Calculated properties

PET-OMat-S (machine-learned potential) predicts that a neutral yttrium-site vacancy in GaAlYLaO6 (space group #146) (40-atom host supercell, chemical potentials taken from the elemental phases) has a ΔE_f of 11.76 eV.
PBE+D3(BJ) predicts that a neutral S vacancy in In4Se3S (space group P3m1) (32-atom cell, from the pure elements) (remark: doubtful) has a ΔE_f of 2.60 eV.
GGA-PBEsol gives a neutral germanium-on-titanium antisite defect in Ti2HfGeO8 (space group #10) (24-atom host supercell, chemical potentials taken from the elemental phases) (remark: doubtful: it includes the strain energy of another functional's geometry) a ΔE_f of 4.34 eV.
r²SCAN gives a neutral osmium-site vacancy in cesium osmium oxide (CsOs2O6) (space group #227) (36-atom host supercell, chemical potentials taken from the elemental phases) (remark: doubtful: it includes the strain energy of another functional's geometry) a ΔE_f of 4.15 eV.
PET-OMat-S (machine-learned potential) predicts that a neutral silicon-site vacancy (site 4 of 6) in ordered Si0.5Ge0.5 (space group #1) (Ge-rich environment, 24 atoms per supercell) has a ΔE_f of 2.63 eV.
vdW-DF-cx gives a neutral lithium-site vacancy (3-fold site) in Li8PbO6 (octalithium plumbate) (space group #148) (30-atom host supercell, chemical potentials taken from the elemental phases) a ΔE_f of 4.35 eV.
GGA-PBE gives a neutral platinum-site vacancy (site 2 of 3) in strontium platinum gold arsenide (Sr4Pt3AuAs4) (space group #25) (24-atom host supercell, chemical potentials taken from the elemental phases) (remark: doubtful) a ΔE_f of 1.12 eV.
MACE-MPA-0 (machine-learned potential) predicts that a neutral Sc vacancy (site 2 of 3) in Sc2InN3 (space group C2/m) (24-atom cell, from the pure elements) has a ΔE_f of 6.87 eV.